First-principles data

## ScTiMo2C4 [R-3m]
r²SCAN results
E<sub>form</sub>: -0.5 eV/atom

## YPtAs [P6<sub>3</sub>/mmc]
r²SCAN+D4 results
ρ: 9.94 g/cm³
formation energy with respect to competing phases: -26 meV per atom
D(E<sub>F</sub>): 0.23 per eV per atom

## ScTiN<sub>2</sub> [R-3m]
r²SCAN results
ρ: 4.85 g/cm³
formation energy with respect to competing phases: -2 meV per atom
D(E<sub>F</sub>): 0.33 per eV per atom

## La<sub>2</sub>RhSn<sub>4</sub> [Amm2]
r²SCAN+rVV10 results
ρ: 7.61 g/cm³
formation energy with respect to competing phases: 33 meV per atom
cohesive energy per atom: 4.84 eV/atom
D(E<sub>F</sub>): 0.52 per eV per atom

## tetragonal yttrium dicarbide
r²SCAN results
ρ: 4.49 g/cm³
formation energy with respect to competing phases: 53 meV per atom
cohesive energy per atom: 6.81 eV/atom
D(E<sub>F</sub>): 0.25 per eV per atom
measured: density = 4.58 g/cm³ (X-ray density), cohesive energy = 6.81 eV per atom (tetragonal, atomization energy from thermochemical data at 298 K)

## CsPt<sub>4</sub>Ge<sub>4</sub> [I4/m]
r²SCAN results
magnetization M: 0.0 μB per atom

## GeSbTe3 [R-3]
r²SCAN+D4 results
E<sub>form</sub>: -0.1 eV/atom

## RhI3 [C2/m]
r²SCAN+rVV10 results
effective mass of electrons: 1.58 mₑ